Hf4AlSi (I422)
functional: r2SCAN
formation enthalpy: -0.56 eV/atom

LaCu2Ge2 (I4/mmm)
functional: r2SCAN
formation enthalpy: -0.60 eV/atom